Calculations on a C substitutional on Al (C_{Al}) in α-aluminum oxide (charge +2, spin 1/2, about C1 symmetry, nucleus: Al with 6 O at 1.86 to 2.02 Å, 2.02 Å from the atom with the most spin) with r2SCAN on HSE06 geometries (remark: the isotropic part lacks core polarization) yield an isotropic ²⁷Al hyperfine coupling a of -10.8 MHz and an axial ²⁷Al hyperfine coupling b (A∥ = a + 2b) of 0.68 MHz.